Calculated properties

a free-standing (001) film of 2 cation layers cut from polar orthorhombic (Pca21) Hf0.5Zr0.5O2, polar axis c, Hf and Zr in alternate planes, with 1 × (OH⁻ added on the positive face and H⁺ added on the negative face) per 26 Å² cell
functional: HSE06 on r2SCAN+rVV10 geometries
remark: not checked against measurements; it may have no barrier to the lower form; sensitive to the arrangement of H; only metastable; the k-mesh can miss a band edge
ionisation energy (polarization's positive face): 7.50 eV
ionisation energy (polarization's negative face): 7.13 eV
electron affinity (polarization's positive face): 2.37 eV
electron affinity (polarization's negative face): 2.00 eV
calculated band gap (counting any surface states): 5.14 eV

Pca2_1 HfO2 (011) slab in vacuum (8 cation layers), polar axis along c, 1×2 cell, F⁻ adsorption on the positive face and F-for-O substitution on the negative face, 3 of each per 74 Å² cell
functional: one-shot HSE06 on r2SCAN+rVV10 orbitals and geometries
remark: this method missed its lab check; it may have no barrier to the lower form; only metastable; the k-mesh can miss a band edge
ionisation energy (from the bulk band edge, polarization's positive face): 8.40 eV
ionisation energy (from the bulk band edge, polarization's negative face): 7.78 eV

a free-standing (100) film of 6 cation layers cut from polar orthorhombic (Pca21) ZrO2, polar axis c, with 1 × (O replaced by 2 F) on each face per 26 Å² cell
functional: one-shot HSE06 on r2SCAN+rVV10 orbitals and geometries
remark: this method missed its lab check; the k-mesh can miss a band edge
ionisation energy (from the bulk band edge, mean of both faces): 8.93 eV